First-principles data

According to PBEsol, the band of the antisymmetric C-H stretch of CH3 bonded to Si (2 modes per cell) at the reacting site before the step SiMe3* → SiMe2* + Me* (earlier: SiMe3(NMe2) dissociates at its bond to NMe2) on pristine Ru(0001) (computational cell 1.0 nm² in area) has a mean length of the stretching bonds of 1.103 Å.
At the r2SCAN+rVV10 level, the band of the Mo-N stretch of N bonded to two C and Mo (3 modes per cell) at the reacting site before the step O-Mo(NMe2)3* → O-MoH(NMe2)2* + MeN=CH2 (earlier: Mo(NMe2)4 binds at O-H and loses NMe2 as HNMe2) on (101) surface of α-cristobalite SiO2 with 4.9 Q³ silanols/nm² (computational cell 1.6 nm² in area) shows a mean length of the stretching bonds of 1.935 Å and a Cartesian force constant between the bond's two atoms (along the bond) of 18.3 eV/Å².
According to r2SCAN+rVV10, the band of the antisymmetric Hf-O stretch of OH bonded to two Hf (4 modes per cell) at the reacting site after the step O-H* + MoO2Cl2 → O-MoO2Cl* + HCl on hydroxylated m-HfO2(001) with 7.6 bridging OH/nm² (computational cell 1.1 nm² in area) (remark: the product may have lower forms) has a mean length of the stretching bonds of 2.115 Å and a Cartesian force constant between the bond's two atoms (along the bond) of 6.3 eV/Å².
At the PBEsol level, the band of the C-H stretch of CH3 bonded to three Mo (the lower in wavenumber of 2 such; one mode per cell) at the reacting site after the step Pt(MeCp)Me3 → Pt(MeCp)Me2* + Me* on pristine Mo(110) (computational cell 1.1 nm² in area) (remark: other bonds also changed, which the equation doesn't show; the product may have lower forms) shows a mean length of the stretching bonds of 1.143 Å.